* InGaSe₂ in Pmm2, Pb substituting for Ga (Pb_Ga) (site 2 of 2), 1-in-8 replacement: r2SCAN+D3(BJ) energy of substitution 1.4 eV
* Mg₂CdHgSe₄ in I4̄2m, Te substituting for Se (Te_Se), 1-in-16 replacement: r2SCAN meta-GGA energy of substitution 0.6 eV